Computed values

transition-state theory on r²SCAN+rVV10 (no better than guessing on published processes) predicts that the initial uptake of bis(cyclopentadienyl)dihydridomolybdenum after the inhibitor acetylacetone (enol) (100 Pa; a layer with a one-molecule gap in each cell wherever it stays) on pristine Mo(110) compared with an amorphous Si3N4 surface carrying 4.3 NH2 and 4.3 NH groups per nm² (under 10 Pa of precursor) (remark: this method missed its lab check on sticking probabilities; first steps on ideal surfaces, not a film's selectivity; one patch of a glass that a learned potential made; the slab has a lower form; this approach missed its lab check on selectivity; uptake on Mo(110) may be too high) has a log10 of the ratio of the uptake rate on Mo(110) to that on Si3N4 at 150 °C of 6.3, a log10 of the ratio of the uptake rate on Mo(110) to that on Si3N4 at 250 °C of 5.2 and a log10 of the ratio of the uptake rate on Mo(110) to that on Si3N4 at 350 °C of 4.4.